Calculated properties

According to HSE06-D3(BJ) on r2SCAN+rVV10 geometries, a bilayer of WSSe (S-W-Se from the bottom) in AbA AcA stacking (sites lettered from the bottom, anions in capitals) (remark: not checked against measurements; sensitive to the layer spacing, which this method didn't relax) has an E − E(AbA BaB) of 129.09 meV per unit cell.

At the HSE06-D3(BJ) on r2SCAN+rVV10 geometries level, a bilayer of H-WSTe (Te-W-S from the bottom) on MoSe2 in AbA AcA stacking (stacking order: bottom → top, anions: uppercase, in-plane lattices: strained to match) (remark: not checked against measurements; sensitive to the layer spacing, which this method didn't relax) shows an E − E(AbA BaB) of 155.34 meV per unit cell.

At the r2SCAN+rVV10 level, a bilayer of MoSSe (Se-Mo-S from the bottom) on WSe2 with its upper layer shifted 1/6 of the cell's long diagonal from AbA AcA stacking (sites lettered from the bottom, anions in capitals, strained to a common lattice, AbA BaB is at 1/3) (remark: not checked against measurements) shows an E − E(AbA BaB) of 45.09 meV per unit cell, a d<sub>int</sub> (distance between the layers' facing atomic planes) of 3.616 Å and a Δφ (electrostatic potential in vacuum, above minus below) of -748.9 mV.

At the r2SCAN+rVV10 level, a bilayer of WSSe (S-W-Se from the bottom) on WSe2 with its upper layer shifted 5/6 of the cell's long diagonal from AbA AcA stacking (sites lettered from the bottom, anions in capitals, strained to a common lattice, AbA BaB is at 1/3) (remark: not checked against measurements) shows an E − E(AbA BaB) of 49.12 meV per unit cell, a d<sub>int</sub> (distance between the layers' facing atomic planes) of 3.538 Å and a Δφ (electrostatic potential in vacuum, above minus below) of 656.7 mV.